First-principles data

When HfZr26P27 [Fm-3m] is calculated with r2SCAN, the volume is 18 Å³/atom. We ran r2SCAN on LaRh6Ge4 [P-6m2] and found that its density is 10.04 g/cm³, its energy above competing phases is -41 meV/atom, its cohesive energy is 5.52 eV/atom and its states at Fermi level is 0.34 per eV per atom. When the (10-1) facet of strontium lanthanum oxide (Sr5LaO6) [#12] is calculated with r2SCAN, the surface energy is 0.5 J/m2. When the (100) facet of Ga2AlAsTe3 [#8] is calculated with r2SCAN+rVV10 (remark: may be polar), the surface energy is 0.6 J/m2. We ran r2SCAN on Nb2Mn3Al intermetallic [#194] and found that its density is 7.06 g/cm³, its energy above competing phases is -13 meV/atom, its cohesive energy is 4.54 eV/atom and its states at Fermi level is 0.56 per eV per atom. We ran HSE06 on PdSeO4 [#15] and found that its calculated least direct gap is 3.35 eV. We ran r2SCAN on zirconium niobium carbide (ZrNb5C5) [#12] and found that its magnetic moment is 0.0 μB/atom. When the (001) surface of C2N2 [Pa-3] (atoms: as cut, against: Si) is calculated with band alignment (HSE06, as a correction to r2SCAN+rVV10), the barrier for electrons from silicon by HSE06 is 0.62 eV, the barrier for holes from silicon by HSE06 is 4.61 eV and the limiting barrier from silicon by HSE06 is 0.62 eV. When the (100) facet of Ru3Ir7 intermetallic [#12] is calculated with r2SCAN, the surface energy is 3.2 J/m2. When Pr3Cu2Al3 intermetallic [#63] is calculated with r2SCAN (remark: 4f moments left out), the magnetic moment is 0.0 μB/atom. We ran r2SCAN on HfPtAl [P-62m] and found that its magnetic moment is 0.0 μB/atom. We ran PBEsol on tantalum molybdenum arsenide (Ta4MoAs4) [#87] and found that its volume is 18 Å³/atom.